Calculated properties

r²SCAN run on Ag3Pd12V in P4/mmm, neutral vanadium-on-silver antisite defect (site 1 of 2), 32-atom cell finished: average nearest-neighbor outward relaxation at the defect site = -0.046 Å, maximum displacement of a host atom from its unrelaxed position = 0.071 Å
r²SCAN run on half-Heusler AlLiSi, neutral aluminum vacancy, 48-atom cell finished: average nearest-neighbor outward relaxation at the defect site = 0.250 Å, maximum displacement of a host atom from its unrelaxed position = 0.293 Å
r2SCAN+rVV10 run on WMo3Se7Te in Pm, neutral Se vacancy (site 7 of 7), 24-atom cell finished: average nearest-neighbor outward relaxation at the defect site = -0.044 Å, maximum displacement of a host atom from its unrelaxed position = 0.064 Å
r²SCAN run on N2ScY in C2/m, neutral yttrium vacancy (site 1 of 2), 32-atom cell finished: average nearest-neighbor outward relaxation at the defect site = 0.152 Å, maximum displacement of a host atom from its unrelaxed position = 0.250 Å
r²SCAN run on Ca2AlO4 in I4/mmm, neutral O vacancy (next to 2 Al), 35-atom cell finished: average nearest-neighbor outward relaxation at the defect site = 0.140 Å, maximum displacement of a host atom from its unrelaxed position = 0.225 Å
GGA-PBEsol run on Co6AgCu in C2/m, neutral Ag vacancy, 32-atom cell finished: average nearest-neighbor outward relaxation at the defect site = -0.125 Å, maximum displacement of a host atom from its unrelaxed position = 0.224 Å
r²SCAN run on Al3As7Ga3In in R3m, neutral arsenic-on-aluminum antisite defect (site 3 of 3), 42-atom cell finished: average nearest-neighbor outward relaxation at the defect site = 0.139 Å, maximum displacement of a host atom from its unrelaxed position = 0.140 Å
GGA-PBEsol run on Al3As7GaIn3 in Imm2, neutral arsenic vacancy (site 2 of 7), 28-atom cell finished: average nearest-neighbor outward relaxation at the defect site = -0.143 Å, maximum displacement of a host atom from its unrelaxed position = 0.926 Å
r²SCAN run on Au4Ni3 in I4/mmm, neutral nickel-on-gold antisite defect (12-fold site), 35-atom cell finished: average nearest-neighbor outward relaxation at the defect site = -0.080 Å, maximum displacement of a host atom from its unrelaxed position = 0.168 Å
GGA-PBEsol run on ordered Ge0.0625Si0.9375 in Pmm2, neutral silicon vacancy (site 10 of 11), 32-atom cell finished: average nearest-neighbor outward relaxation at the defect site = -0.208 Å, maximum displacement of a host atom from its unrelaxed position = 0.329 Å
r²SCAN run on SSb3Zr5 in P-31m, neutral sulfur vacancy, 54-atom cell finished: average nearest-neighbor outward relaxation at the defect site = -0.094 Å, maximum displacement of a host atom from its unrelaxed position = 0.259 Å
r²SCAN run on Y3Ru2Al9 in Immm, neutral Al-on-Y antisite (17-fold site), 28-atom cell finished: average nearest-neighbor outward relaxation at the defect site = -0.023 Å, maximum displacement of a host atom from its unrelaxed position = 0.094 Å
r²SCAN run on La5Ga4Al in P4/mmm, neutral Ga-on-Al antisite, 40-atom cell finished: average nearest-neighbor outward relaxation at the defect site = -0.024 Å, maximum displacement of a host atom from its unrelaxed position = 0.043 Å
HSE06 run on SrCa8Sb6 in R-3, neutral Sb vacancy, 30-atom cell finished: average nearest-neighbor outward relaxation at the defect site = -0.012 Å, maximum displacement of a host atom from its unrelaxed position = 0.284 Å
r²SCAN run on GaNi2Ti2 in P4/mbm, neutral gallium-on-titanium antisite defect, 30-atom cell finished: average nearest-neighbor outward relaxation at the defect site = -0.020 Å, maximum displacement of a host atom from its unrelaxed position = 0.182 Å
r²SCAN run on C3NTi2V2 in R-3m, neutral vanadium vacancy, 32-atom cell finished: average nearest-neighbor outward relaxation at the defect site = 0.028 Å, maximum displacement of a host atom from its unrelaxed position = 0.076 Å
r²SCAN run on Ir3Ni in P4/mmm, neutral Ni-on-Ir antisite (next to 12 Ir), 32-atom cell finished: average nearest-neighbor outward relaxation at the defect site = -0.018 Å, maximum displacement of a host atom from its unrelaxed position = 0.025 Å
r2SCAN+rVV10 run on WMoS2Te2 in P-3m1, neutral Te vacancy (site 2 of 2), 48-atom cell finished: average nearest-neighbor outward relaxation at the defect site = -0.100 Å, maximum displacement of a host atom from its unrelaxed position = 0.130 Å
r²SCAN run on ordered VTa0.5Nb0.5O4 in Immm, neutral vanadium vacancy, 36-atom cell finished: average nearest-neighbor outward relaxation at the defect site = 0.198 Å, maximum displacement of a host atom from its unrelaxed position = 0.321 Å
r²SCAN run on MoN2Ti in P63/mmc, neutral molybdenum vacancy, 32-atom cell finished: average nearest-neighbor outward relaxation at the defect site = 0.098 Å, maximum displacement of a host atom from its unrelaxed position = 0.281 Å
r²SCAN run on Rh2Ti2Y in I4/mmm, neutral titanium vacancy, 25-atom cell finished: average nearest-neighbor outward relaxation at the defect site = 0.076 Å, maximum displacement of a host atom from its unrelaxed position = 0.099 Å
r²SCAN run on CaS2Sc in R-3m, neutral scandium vacancy, 28-atom cell finished: average nearest-neighbor outward relaxation at the defect site = 0.102 Å, maximum displacement of a host atom from its unrelaxed position = 0.111 Å
r²SCAN run on Al7P4Sb3 in R3, neutral Sb vacancy, 42-atom cell finished: average nearest-neighbor outward relaxation at the defect site = -0.305 Å, maximum displacement of a host atom from its unrelaxed position = 0.558 Å
r²SCAN run on Al4NiRh2 in R-3m, neutral nickel vacancy, 28-atom cell finished: average nearest-neighbor outward relaxation at the defect site = 0.000 Å, maximum displacement of a host atom from its unrelaxed position = 0.071 Å
r2SCAN+D3(BJ) run on Nb2S8TaW in P-6m2, neutral tantalum vacancy, 48-atom cell finished: average nearest-neighbor outward relaxation at the defect site = 0.051 Å, maximum displacement of a host atom from its unrelaxed position = 0.070 Å
r²SCAN run on S8Sc6Zr in Fm-3m, neutral sulfur vacancy (5-fold site), 30-atom cell finished: average nearest-neighbor outward relaxation at the defect site = 0.020 Å, maximum displacement of a host atom from its unrelaxed position = 0.116 Å
r²SCAN run on Mn2RhSe4 in P1, neutral Se vacancy (next to 4 Mn and 1 Rh), 35-atom cell finished: average nearest-neighbor outward relaxation at the defect site = 0.202 Å, maximum displacement of a host atom from its unrelaxed position = 0.245 Å
r²SCAN run on MgNi4Ti in F-43m, neutral magnesium vacancy, 24-atom cell finished: average nearest-neighbor outward relaxation at the defect site = -0.056 Å, maximum displacement of a host atom from its unrelaxed position = 0.240 Å
r²SCAN run on ordered CoGa0.25Al0.75 in Pmmm, neutral aluminum vacancy (site 1 of 2), 32-atom cell finished: average nearest-neighbor outward relaxation at the defect site = -0.005 Å, maximum displacement of a host atom from its unrelaxed position = 0.048 Å
r2SCAN+D3(BJ) run on ordered PtSe1.8Te0.2 in P3m1, neutral selenium vacancy (site 6 of 9), 60-atom cell finished: average nearest-neighbor outward relaxation at the defect site = 0.062 Å, maximum displacement of a host atom from its unrelaxed position = 0.150 Å
r²SCAN run on MoSn5 in I4/mcm, neutral tin-on-molybdenum antisite defect, 24-atom cell finished: average nearest-neighbor outward relaxation at the defect site = 0.142 Å, maximum displacement of a host atom from its unrelaxed position = 0.167 Å
r²SCAN run on In2MgPo4 in I-4, neutral indium vacancy (site 2 of 2), 35-atom cell finished: average nearest-neighbor outward relaxation at the defect site = -0.688 Å, maximum displacement of a host atom from its unrelaxed position = 0.886 Å